Simulation summary

## (0001) face of bare cobalt, ordered monolayer of the carboxylic acid C11H5F17O2 (R-COOH → RCOO* + ½ H2, R = 1H,1H,2H,2H-perfluorodecyl), 2.72 molecules per nm², 1 per cell
BEEF-vdW on rev-vdW-DF2 geometries results
remark: not checked against measurements; uncertain by about 0.2 μB
coating-induced spin moment change of the ferromagnetic slab: 0.1 μB per molecule